crystal  space group  case  theory  remark  anisotropic component (A∥ − A_iso)/2 of the ⁹¹Zr hyperfine tensor [MHz]
monoclinic ZrO2  P21/c  Ga on Zr's site next to a vacancy of O, charge -2, spin 1/2, on the O site with 3 Zr at a mean 2.09 Å, about C1 symmetry, nucleus: Zr with 7 O at 2.05 to 2.28 Å, 3.38 Å from the atom with the most spin  PBEsol on HSE06 geometries  hardly checked against measurements for such a metal; the orbital term is left out, and may be large; the isotropic part lacks core polarization  -2.02